We ran r2SCAN+U+rVV10 on Sn2VO6 (space group Pbcn) (remark: the magnetic order is undecided) and found that its maximum atomic magnetic moment μ_max is 0.81 Bohr magnetons, its saturation magnetic polarisation Js is 0.12 T and its energy change from FM to the most stable non-FM ordering is 0.0 meV per magnetic atom. We ran DFT-r2SCAN on FeHf2ZrN5 (space group Cm) and found that its maximum atomic magnetic moment μ_max is 3.23 Bohr magnetons, its saturation magnetic polarisation Js is 0.00 T and its Fermi-level spin polarization magnitude is 64 %. When Ce2 Cr1 N3 (space group Immm, No. 71) is calculated with DFT-r2SCAN, the formation energy is -1.48 eV per atom. When Cs5GeO3(NH)(NH2) (space group P1) is calculated with DFT-r2SCAN, the formation energy is -1.00 eV per atom. We ran DFT-r2SCAN on a (11-20)-oriented N2 Zn1 Zr1 surface (space group P63mc, No. 186) and found that its surface energy is 1.61 J/m^2. When a (112)-oriented Ca2 Mg1 Mn2 O2 P2 surface (space group I4/mmm, No. 139) is calculated with DFT-r2SCAN, the surface energy is 1.49 J/m^2. Measurements on Ga (Cmce) find a cohesive energy of 2.82 eV per atom (heat of atomization). Measurements on Ga (alpha (A11), Cmce) find a density of 5.91 g/cm³. When Ga-III (space group I4/mmm, No. 139) (NM calculation) is calculated with DFT-r2SCAN, the volumetric mass density is 6.49 g/cm³, the atomization energy per atom is 2.70 eV per atom and the total density of states (TDOS) at EF is 0.342 per eV per atom. When Al1 Bi1 Sc2 Te5 (space group Pm, No. 6) is calculated with r2SCAN+rVV10, the volumetric mass density is 5.43 g/cm³ and the formation energy with respect to competing phases is 56 meV atom⁻¹.